Simulation summary

bare GaP(110) surface, neutral Bi atom on P's site, 1.25 nm² slab cell by r2SCAN+rVV10 -> mean Bi–host bond length with Bi in the top atomic layer 2.69 Å, mean Bi–host bond distance with Bi in the 2nd atomic layer 2.63 Å, bond length averaged over all bonds from a third-atomic-layer Bi atom to the host lattice 2.62 Å, mean Bi-host bond length in the third subsurface layer 2.60 Å, mean Bi-host bond distance (Bi in the 6th atomic layer) 2.59 Å